First-principles data

gaseous Zr(NMe2)2(OH), name: bis(dimethylamido)(hydroxo)zirconium
functional: ωB97M-V//ωB97X-D3(BJ)
Zr 4d contribution to the orbital from which the electron is removed in vertical ionisation: 64 %
Zr 5s contribution to the orbital from which the electron is removed in vertical ionisation: 32 %
rms radius of the hole orbital for vertical ionization: 1.7 Å

gaseous Zr(MeCp)Me, name: methyl(methylcyclopentadienyl)zirconium
functional: ωB97M-V//ωB97X-D3(BJ)
Zr 4d contribution to the orbital from which the electron is removed in vertical ionisation: 48 %
Zr 5s contribution to the orbital from which the electron is removed in vertical ionisation: 44 %
C 2p contribution to the orbital from which the electron is removed in vertical ionisation: 5 %
rms radius of the hole orbital for vertical ionization: 1.9 Å

gaseous ZrCpCl2, name: dichloro(cyclopentadienyl)zirconium
functional: ωB97M-V//ωB97X-D3(BJ)
Zr 4d contribution to the orbital from which the electron is removed in vertical ionisation: 76 %
Zr 5s contribution to the orbital from which the electron is removed in vertical ionisation: 15 %
C 2p contribution to the orbital from which the electron is removed in vertical ionisation: 4 %
rms radius of the hole orbital for vertical ionization: 1.6 Å

gaseous ZrMeCl2, name: dichloro(methyl)zirconium
functional: ωB97M-V//ωB97X-D3(BJ)
Zr 4d contribution to the orbital from which the electron is removed in vertical ionisation: 69 %
Zr 5s contribution to the orbital from which the electron is removed in vertical ionisation: 24 %
fraction of the orbital vacated by vertical ionization not spanned by the occupied free-atom shells: 4 %
rms radius of the hole orbital for vertical ionization: 1.6 Å